Computed values

We ran LAK on r2SCAN geometries on an O atom (bonded to 1 Ga and 3 Zn; 3.26 Å from the defect) at an O vacancy holding one H (charge -1; as H on metal; the missing O was bonded to 2 In and 1 Zn; nearest metals Zn at 1.4 Å, Ga at 1.5 Å, In at 2.4 Å, Zn at 2.9 Å and Zn at 3.5 Å) in melt-quenched amorphous InGaZnO4 (quench rate 3 K/ps) (remark: such values missed their lab check; a learned potential made the glass; metals trap two of the electrons, and in HSE06 such forms are almost never as stable as charge +1; the sign means little, as η is near 1) and found that its NQCC C_Q for ¹⁷O is -2.30 MHz.